compound & space group & system & method & energy relative to the unstrained cell [meV/atom] & mean in-plane stress, positive in tension [GPa] \\
\hline
barium germanide (Ba$_{3}$Ge$_{4}$) & Cmmm & -1.5% biaxial strain in the (001) plane & DFT (PBEsol) & 2.744 & -1.041 \\